DD-PBE0 on HSE06 geometries gives a complex of Mn at the Ga position and a N monovacancy in wurtzite gallium nitride (P6₃mc, hexagonal) (charge -1, spin 2, about C1 symmetry, nucleus: Ga with 4 N at 1.92 to 1.96 Å, 5.36 Å from the atom with the most spin) (remark: may be spin-contaminated) a ⁶⁹Ga quadrupole coupling constant of -5.86 MHz and a ∫(ρ↑ − ρ↓) dV over the atom's Voronoi cell of -0.006 electrons.